Calculations on an O atom (neighbours Ga at 1.83 Å (which has 4 O), In at 2.18 Å (6 O), In at 2.21 Å (6 O); 3.71 Å from the defect) at an O vacancy holding one H (charge -1; as H on metal; the missing O was bonded to 1 In and 2 Ga; nearest metals Ga at 1.5 Å, Zn at 1.6 Å, Zn at 2.3 Å, Ga at 2.5 Å and Ga at 3.0 Å) in amorphous InGaZnO4 with r2SCAN ΔSCF (remark: not checked against measurements; a learned potential made the glass; metals trap two of the electrons, and in HSE06 such forms are almost never as stable as charge +1; without the cell's charged background, about 0.2 eV higher per unit of positive charge) yield an O 1s XPS binding energy shift vs. the mean over O atoms in the defect-free film of -0.12 eV.